Computed values

## K3ScIn2O6 [C2/m]
DFT-r2SCAN results
mean Bader basin volume (K): 17.1 Å³
mean Bader basin volume (Sc): 8.6 Å³
mean Bader basin volume (In): 12.2 Å³
mean Bader basin volume (O): 14.4 Å³

## TaNi8 [I4/mmm]
DFT-r2SCAN results
mean Bader basin volume (Ta): 12.0 Å³
mean Bader basin volume (Ni): 11.1 Å³

## RbVBr3 [P63cm]
r²SCAN+U+rVV10 results
mean Bader basin volume (Rb): 29.2 Å³
mean Bader basin volume (V): 11.8 Å³
mean Bader basin volume (Br): 35.7 Å³

## TlScGeBr6 [P312]
r²SCAN+rVV10 results
mean Bader basin volume (Tl): 32.5 Å³
mean Bader basin volume (Sc): 10.5 Å³
mean Bader basin volume (Ge): 17.3 Å³
mean Bader basin volume (Br): 38.6 Å³

## Sc2Co2Ni15 [R-3m]
DFT-r2SCAN results
mean Bader basin volume (Sc): 10.7 Å³
mean Bader basin volume (Co): 11.5 Å³
mean Bader basin volume (Ni): 12.0 Å³

## ErCo4B [P6/mmm]
DFT-r2SCAN results
mean Bader basin volume (Er): 14.3 Å³
mean Bader basin volume (Co): 12.5 Å³
mean Bader basin volume (B): 8.2 Å³

## Li4FeSi2O7 [Cc]
r²SCAN+U results
mean Bader basin volume (Li): 3.0 Å³
mean Bader basin volume (Fe): 11.5 Å³
mean Bader basin volume (Si): 2.8 Å³
mean Bader basin volume (O): 16.1 Å³

## Mn2NiZn [P4mm]
DFT-r2SCAN results
mean Bader basin volume (Mn): 12.6 Å³
mean Bader basin volume (Ni): 13.5 Å³
mean Bader basin volume (Zn): 13.3 Å³

## La3CoGa5 [P-62m]
DFT-r2SCAN results
mean Bader basin volume (La): 22.9 Å³
mean Bader basin volume (Co): 17.3 Å³
mean Bader basin volume (Ga): 22.4 Å³

## Sc6GaSi2 [Immm]
DFT-r2SCAN results
mean Bader basin volume (Sc): 15.5 Å³
mean Bader basin volume (Ga): 35.8 Å³
mean Bader basin volume (Si): 27.9 Å³

## SrZnIn3 [I4mm]
DFT-r2SCAN results
mean Bader basin volume (Sr): 21.3 Å³
mean Bader basin volume (Zn): 21.7 Å³
mean Bader basin volume (In): 28.8 Å³

## CoRh2 [Cm]
DFT-r2SCAN results
mean Bader basin volume (Co): 10.6 Å³
mean Bader basin volume (Rh): 14.2 Å³

## NiIr5S8 [F-43m]
DFT-r2SCAN results
mean Bader basin volume (Ni): 13.4 Å³
mean Bader basin volume (Ir): 16.3 Å³
mean Bader basin volume (S): 17.3 Å³

## CrRh3Se4 [P-43m]
DFT-r2SCAN results
mean Bader basin volume (Cr): 10.5 Å³
mean Bader basin volume (Rh): 20.1 Å³
mean Bader basin volume (Se): 26.0 Å³

## ZrTiCo2 [P4/mmm]
DFT-r2SCAN results
mean Bader basin volume (Zr): 14.1 Å³
mean Bader basin volume (Ti): 10.2 Å³
mean Bader basin volume (Co): 17.6 Å³

## Nb4NiSi [P4/mcc]
DFT-r2SCAN results
mean Bader basin volume (Nb): 16.1 Å³
mean Bader basin volume (Ni): 14.5 Å³
mean Bader basin volume (Si): 16.6 Å³

## C8H8Br2N2O3 [Cc]
r²SCAN+rVV10 results
mean Bader basin volume (C): 7.4 Å³
mean Bader basin volume (H): 5.4 Å³
mean Bader basin volume (O): 16.1 Å³
mean Bader basin volume (N): 13.9 Å³
mean Bader basin volume (Br): 34.6 Å³

## CaPdSi [Pnma]
DFT-r2SCAN results
mean Bader basin volume (Ca): 13.1 Å³
mean Bader basin volume (Pd): 23.6 Å³
mean Bader basin volume (Si): 20.1 Å³

## Y4PtSe2S [P2/m]
DFT-r2SCAN results
mean Bader basin volume (Y): 15.6 Å³
mean Bader basin volume (Pt): 34.8 Å³
mean Bader basin volume (Se): 32.2 Å³
mean Bader basin volume (S): 28.3 Å³

## AgMnSbCl6 [P-31c]
r²SCAN+U+rVV10 results
mean Bader basin volume (Ag): 19.6 Å³
mean Bader basin volume (Mn): 11.2 Å³
mean Bader basin volume (Sb): 18.6 Å³
mean Bader basin volume (Cl): 28.9 Å³

## Rh3InC [Pm-3m]
DFT-r2SCAN results
mean Bader basin volume (Rh): 15.2 Å³
mean Bader basin volume (In): 15.1 Å³
mean Bader basin volume (C): 7.2 Å³

## Ba2SrSn2As4 [C2/m]
r²SCAN+rVV10 results
mean Bader basin volume (Ba): 30.0 Å³
mean Bader basin volume (Sr): 19.9 Å³
mean Bader basin volume (Sn): 25.9 Å³
mean Bader basin volume (As): 36.0 Å³

## Ta4WMo [P4/mmm]
DFT-r2SCAN results
mean Bader basin volume (Ta): 16.5 Å³
mean Bader basin volume (W): 19.2 Å³
mean Bader basin volume (Mo): 17.9 Å³

## Sc5Ir2In4 [Pbam]
DFT-r2SCAN results
mean Bader basin volume (Sc): 11.9 Å³
mean Bader basin volume (Ir): 26.7 Å³
mean Bader basin volume (In): 28.1 Å³

## BaMg3Pd2 [Cmcm]
DFT-r2SCAN results
mean Bader basin volume (Ba): 31.4 Å³
mean Bader basin volume (Mg): 10.5 Å³
mean Bader basin volume (Pd): 38.8 Å³

## CsPtNpS3 [Cmcm]
r²SCAN+rVV10 results
mean Bader basin volume (Cs): 34.6 Å³
mean Bader basin volume (Pt): 21.1 Å³
mean Bader basin volume (Np): 18.3 Å³
mean Bader basin volume (S): 26.5 Å³

## Cs2PtBr4Cl2 [I4/mmm]
r²SCAN+rVV10 results
mean Bader basin volume (Cs): 35.6 Å³
mean Bader basin volume (Pt): 15.4 Å³
mean Bader basin volume (Br): 34.4 Å³
mean Bader basin volume (Cl): 30.1 Å³

## CsLi2OsBr8 [P-1]
r²SCAN+rVV10 results
mean Bader basin volume (Cs): 37.4 Å³
mean Bader basin volume (Li): 3.9 Å³
mean Bader basin volume (Os): 14.9 Å³
mean Bader basin volume (Br): 36.6 Å³

## Cs2PdBrCl3 [Amm2]
r²SCAN+rVV10 results
mean Bader basin volume (Cs): 37.3 Å³
mean Bader basin volume (Pd): 24.2 Å³
mean Bader basin volume (Br): 38.6 Å³
mean Bader basin volume (Cl): 32.0 Å³

## Ti2NiSb2 [P6_3/mmc]
DFT-r2SCAN results
mean Bader basin volume (Ti): 11.8 Å³
mean Bader basin volume (Ni): 14.0 Å³
mean Bader basin volume (Sb): 27.2 Å³

## Sr2Ca3Mg4 [P-3m1]
DFT-r2SCAN results
mean Bader basin volume (Sr): 25.6 Å³
mean Bader basin volume (Ca): 20.8 Å³
mean Bader basin volume (Mg): 51.2 Å³

## PdCu4Al2 [I4/mmm]
DFT-r2SCAN results
mean Bader basin volume (Pd): 21.7 Å³
mean Bader basin volume (Cu): 13.2 Å³
mean Bader basin volume (Al): 6.9 Å³